Simulation summary

wurtzite AlN (P63mc), Ge on Al's site next to Ti on Al's site, charge +1, spin 1/2, about Cs symmetry, nucleus: N with 3 Al at 1.87 to 1.90 Å and 1 Ti at 1.95 Å, 1.95 Å from the atom with the most spin, mean of 2 alike; hybrid DFT (HSE06); ¹⁴N Fermi contact hyperfine constant -2.73 MHz; ¹⁴N anisotropic hyperfine constant b (A∥ = a + 2b) 0.44 MHz; ¹⁴N nuclear quadrupole coupling constant -0.89 MHz; asymmetry of the EFG tensor 0.27; site spin magnetisation (Voronoi-cell integration) 0.001 electrons; s-orbital spin population in the atom's PAW sphere -0.001 electrons
HfF₄(-111) surface, reaction Hf(Me2amd)2* + F* + H(Me2amd)(g) → Hf(Me2amd)3* + HF(g) (Me2amd = N,N'-dimethylacetamidinate) at a top Hf atom (originally bonded to 6 F), 1.78 nm² surface cell; r2SCAN+rVV10 (remark: not checked against measurements; a state may be metastable); ligand uptake energy (negative = exothermic) 1.27 eV
an extra La atom in amorphous SiOₓ with x = 1.75, charge 0, mean over cells' lowest sites; r2SCAN+rVV10 on r2SCAN geometries (remark: not checked against measurements; the glass is a bond-switching model); incorporation energy with respect to bulk La 0.09 eV; dissolution energy with respect to a free La atom -4.13 eV
F on O's site in amorphous InGaZnO4, at an O site originally bonded to Ga at 1.92 Å, Zn at 2.00 Å, Ga at 2.11 Å, In at 2.25 Å; hybrid DFT (HSE06) (remark: a learned potential made the glass; not checked against measurements; one site in one model); Fermi level, counted upwards from the conduction band minimum, at which the ion takes two electrons and parts into a neutral O vacancy and a distant ion (charge +1) 0.87 eV
gaseous Zr(NMe2)2(OH), name: bis(dimethylamido)(hydroxo)zirconium; G0W0@ωB97X-D3(BJ)//ωB97X-D3(BJ) (remark: not checked against measurements); IE of occupied level 7, numbered from the top with degenerate levels merged 11.4 eV; IE of occupied level 8, numbered from the top with degenerate levels merged 11.8 eV; IE of occupied level 9, numbered from the top with degenerate levels merged 12.8 eV; IE of occupied level 10, numbered from the top with degenerate levels merged 13.2 eV; IE of occupied level 11, numbered from the top with degenerate levels merged 13.7 eV; IE of occupied level 12, numbered from the top with degenerate levels merged 15.0 eV
gas-phase dissociation Ti(OMe)3(SMe)⁺ → Ti(OMe)3 + SMe⁺ (rearranged); ωB97M-V//ωB97X-D3(BJ) (remark: not checked against measurements); dissociation energy at 0 K 2.79 eV
amorphous In-Ga-Zn oxide (In:Ga:Zn = 3:2:1), In atom (bonded to 6 O; to 5 O without the defect; 2.54 Å from the defect) at an O vacancy (charge +2; the missing O was bonded to 2 In and 1 Ga; nearest metals Ga at 2.3 Å, In at 2.5 Å, In at 2.6 Å, Zn at 2.9 Å and In at 3.1 Å); DFT (r2SCAN) (remark: not checked against measurements; a learned potential made the glass; without the cell's charged background, about 0.2 eV higher per unit of positive charge; with the core hole its sign may differ); In 1s BE shift (initial state only) vs. mean In BE of the defect-free film 0.19 eV; In 1s binding energy shift without final-state effects, relative to the same atom in the absence of the defect -0.40 eV
nitrogen in-diffusion at Nb(110), 1.6 N atoms per nm², from the lowest-energy adsorption site to the lowest-energy subsurface site at depth ≤ 2.15 Å; BEEF-vdW on rescaled rev-vdW-DF2 geometries (remark: the same calculation in rev-vdW-DF2 missed its lab check); overall ΔE‡ (no ZPE correction) 1.24 eV